r²SCAN on HSE06 geometries gives the Ta_{Zr}-Si_{Zr} associate in m-ZrO2 (charge 0, spin 1/2, about C1 symmetry, nucleus: Ta with 7 O at 1.95 to 2.27 Å, part of the defect, 3.74 Å from the atom with the most spin) (remark: transition-metal guests' couplings missed their lab check; this charge is never the stable one; the isotropic part lacks core polarization; in a test radical the isotropic part was over 25% off the all-electron value) an anisotropic hf constant b(¹⁸¹Ta) (defined by A∥ = a + 2b) of -1.04 MHz.
r²SCAN on HSE06 geometries gives the Ta_{Hf}-Al_{Hf} associate in orthorhombic HfO2 in Pca21, #29 (charge +1, spin 1/2, about C1 symmetry, nucleus: Ta with 7 O at 1.93 to 2.26 Å, part of the defect, 4.19 Å from the atom with the most spin) (remark: transition-metal guests' couplings missed their lab check; the electron may be partly the host's own; the isotropic part lacks core polarization; in a test radical the isotropic part was over 25% off the all-electron value) an anisotropic hf constant b(¹⁸¹Ta) (defined by A∥ = a + 2b) of 0.39 MHz.